Calculated properties

Q: What does DFT-r2SCAN give for Ge₃Se₄O₂ [P1, triclinic] (+1.2% biaxial strain in the (010) plane)?
A: The longest distance from Ge to its first shell of neighbours is 1.787 Å and the strain normal to the (010) plane is -0.870 %.

Task: estimate the DFT-r2SCAN result for monoclinic Cu2GeS3 [Cc] (-1.5% biaxial strain in the (001) plane).
Answer: longest distance from Ge to its first shell of neighbours 2.357 Å and strain normal to the (001) plane 1.047 %

Task: estimate the DFT-r2SCAN result for GeSi2 [Imma] (-1% uniaxial strain along [010]).
Answer: longest distance from Ge to its first shell of neighbours 2.433 Å and mean transverse strain 0.192 %

Q: What does DFT-r2SCAN give for Ge2N2O [Imm2]?
A: The longest distance from Ge to its first shell of neighbours is 1.846 Å.

Q: What does DFT-r2SCAN give for Sn₅GeSi₄C₂ [Cm, monoclinic] (+1% biaxial strain in the (001) plane)?
A: The longest distance from Ge to its first shell of neighbours is 2.172 Å and the strain normal to the (001) plane is -0.406 %.

Task: estimate the DFT-r2SCAN result for Si₆CSn₂Ge₃ [C2, monoclinic] (+0.8% biaxial strain in the (001) plane).
Answer: longest distance from Ge to its first shell of neighbours 2.527 Å and strain normal to the (001) plane -0.457 %

Task: estimate the DFT-r2SCAN result for ordered Sn₀.₅Ge₁.₅C [Cm, monoclinic] (at 4 GPa).
Answer: longest distance from Ge to its first shell of neighbours 2.038 Å and change in volume -3.662 %

Task: estimate the DFT-r2SCAN result for ordered Sn₀.₂₅Si₀.₃₇₅Ge₀.₃₇₅ [Pm, monoclinic] (-1% uniaxial strain along [001]).
Answer: longest distance from Ge to its first shell of neighbours 2.649 Å and mean transverse strain 0.191 %

Q: What does DFT-r2SCAN give for Cu2GeTe3 [Imm2]?
A: The longest distance from Ge to its first shell of neighbours is 2.712 Å.

Q: What does DFT-HSE06 give for SnCd₄GeO₈ [C2/m, monoclinic] (+1.5% biaxial strain in the (010) plane)?
A: The longest distance from Ge to its first shell of neighbours is 2.015 Å and the strain normal to the (010) plane is -1.645 %.

Q: What does DFT-r2SCAN give for CrB-type YGe (-1.6% biaxial strain in the (001) plane)?
A: The longest distance from Ge to its first shell of neighbours is 3.162 Å and the strain normal to the (001) plane is 1.016 %.

Q: What does DFT-r2SCAN give for TiGeSi₂O₈ [Immm, orthorhombic] (-1.6% biaxial strain in the (001) plane)?
A: The longest distance from Ge to its first shell of neighbours is 1.956 Å and the strain normal to the (001) plane is 0.393 %.